Simulation summary

Formula  Space group  Theory  Result
CoS4Zr2  #8  r²SCAN  square root of the a-axis mean-square displacement of Co at 298 K 0.085 angstrom; rms displacement of Co along the b axis at 298 K 0.094 angstrom; u_rms,∥c(Co, 298 K) 0.085 angstrom; square root of the a-axis mean-square displacement of Zr at 298 K 0.084 angstrom; rms displacement of Zr along the b axis at 298 K 0.076 angstrom; u_rms,∥c(Zr, 298 K) 0.075 angstrom
BeCd4Se5  #82  r2SCAN+rVV10  u_rms,∥c(Cd, 298 K) 0.135 angstrom; root-mean-square displacement of cadmium perpendicular to the c axis at 298 K 0.136 angstrom; u_rms,∥c(Be, 298 K) 0.115 angstrom; root-mean-square displacement of beryllium perpendicular to the c axis at 298 K 0.116 angstrom; u_rms,∥c(Se, 298 K) 0.114 angstrom; root-mean-square displacement of selenium perpendicular to the c axis at 298 K 0.114 angstrom
Cu2Ga2STe3  #5  r2SCAN+rVV10  square root of the a-axis mean-square displacement of Cu at 298 K 0.123 angstrom; rms displacement of Cu along the b axis at 298 K 0.121 angstrom; u_rms,∥c(Cu, 298 K) 0.125 angstrom; square root of the a-axis mean-square displacement of Ga at 298 K 0.100 angstrom; rms displacement of Ga along the b axis at 298 K 0.104 angstrom; u_rms,∥c(Ga, 298 K) 0.103 angstrom
ordered BaTe0.5Se2.5  #8  r2SCAN+rVV10  square root of the a-axis mean-square displacement of Ba at 298 K 0.120 angstrom; rms displacement of Ba along the b axis at 298 K 0.138 angstrom; u_rms,∥c(Ba, 298 K) 0.133 angstrom; square root of the a-axis mean-square displacement of Te at 298 K 0.133 angstrom; rms displacement of Te along the b axis at 298 K 0.112 angstrom; u_rms,∥c(Te, 298 K) 0.120 angstrom
silver(II) disulfate  #2  r²SCAN  square root of the a-axis mean-square displacement of O at 298 K 0.159 angstrom; rms displacement of O along the b axis at 298 K 0.155 angstrom; u_rms,∥c(O, 298 K) 0.149 angstrom
Cd3SSe2  #9  r2SCAN+rVV10  square root of the a-axis mean-square displacement of Cd at 298 K 0.144 angstrom; rms displacement of Cd along the b axis at 298 K 0.143 angstrom; u_rms,∥c(Cd, 298 K) 0.145 angstrom; square root of the a-axis mean-square displacement of Se at 298 K 0.128 angstrom; rms displacement of Se along the b axis at 298 K 0.127 angstrom; u_rms,∥c(Se, 298 K) 0.130 angstrom
Ag2TeS3  Cc  r²SCAN  square root of the a-axis mean-square displacement of Ag at 298 K 0.188 angstrom; rms displacement of Ag along the b axis at 298 K 0.198 angstrom; u_rms,∥c(Ag, 298 K) 0.204 angstrom; square root of the a-axis mean-square displacement of Te at 298 K 0.133 angstrom; rms displacement of Te along the b axis at 298 K 0.118 angstrom; u_rms,∥c(Te, 298 K) 0.135 angstrom
AgBiIn4S8  #160  r²SCAN  u_rms,∥c(Ag, 298 K) 0.140 angstrom; root-mean-square displacement of silver perpendicular to the c axis at 298 K 0.144 angstrom; u_rms,∥c(Bi, 298 K) 0.095 angstrom; root-mean-square displacement of bismuth perpendicular to the c axis at 298 K 0.123 angstrom; u_rms,∥c(In, 298 K) 0.124 angstrom; root-mean-square displacement of indium perpendicular to the c axis at 298 K 0.110 angstrom
InCrVF6  P312  r2SCAN+U  u_rms,∥c(F, 298 K) 0.165 angstrom; root-mean-square displacement of fluorine perpendicular to the c axis at 298 K 0.138 angstrom
BFKO4P  #9  r²SCAN  square root of the a-axis mean-square displacement of F at 298 K 0.125 angstrom; rms displacement of F along the b axis at 298 K 0.131 angstrom; u_rms,∥c(F, 298 K) 0.111 angstrom
RbSc(SeO3)2  P63mc  r²SCAN  u_rms,∥c(Rb, 298 K) 0.135 angstrom; root-mean-square displacement of rubidium perpendicular to the c axis at 298 K 0.126 angstrom; u_rms,∥c(Sc, 298 K) 0.125 angstrom; root-mean-square displacement of scandium perpendicular to the c axis at 298 K 0.077 angstrom; u_rms,∥c(Se, 298 K) 0.103 angstrom; root-mean-square displacement of selenium perpendicular to the c axis at 298 K 0.087 angstrom
HgKSnTe4Tl  #23  r2SCAN+rVV10  square root of the a-axis mean-square displacement of Hg at 298 K 0.117 angstrom; rms displacement of Hg along the b axis at 298 K 0.185 angstrom; u_rms,∥c(Hg, 298 K) 0.195 angstrom; square root of the a-axis mean-square displacement of Sn at 298 K 0.108 angstrom; rms displacement of Sn along the b axis at 298 K 0.129 angstrom; u_rms,∥c(Sn, 298 K) 0.128 angstrom
EuGa2As2O7  R32  r²SCAN  u_rms,∥c(O, 298 K) 0.139 angstrom; root-mean-square displacement of oxygen perpendicular to the c axis at 298 K 0.145 angstrom
vanadia  #9  r²SCAN  square root of the a-axis mean-square displacement of V at 298 K 0.088 angstrom; rms displacement of V along the b axis at 298 K 0.106 angstrom; u_rms,∥c(V, 298 K) 0.091 angstrom; square root of the a-axis mean-square displacement of O at 298 K 0.125 angstrom; rms displacement of O along the b axis at 298 K 0.125 angstrom; u_rms,∥c(O, 298 K) 0.126 angstrom
aluminium selenide  #44  r2SCAN+rVV10  square root of the a-axis mean-square displacement of Al at 298 K 0.103 angstrom; rms displacement of Al along the b axis at 298 K 0.103 angstrom; u_rms,∥c(Al, 298 K) 0.108 angstrom; square root of the a-axis mean-square displacement of Se at 298 K 0.113 angstrom; rms displacement of Se along the b axis at 298 K 0.104 angstrom; u_rms,∥c(Se, 298 K) 0.104 angstrom
As3GeInZn  #8  r2SCAN+rVV10  square root of the a-axis mean-square displacement of Ge at 298 K 0.093 angstrom; rms displacement of Ge along the b axis at 298 K 0.094 angstrom; u_rms,∥c(Ge, 298 K) 0.097 angstrom; square root of the a-axis mean-square displacement of As at 298 K 0.095 angstrom; rms displacement of As along the b axis at 298 K 0.100 angstrom; u_rms,∥c(As, 298 K) 0.097 angstrom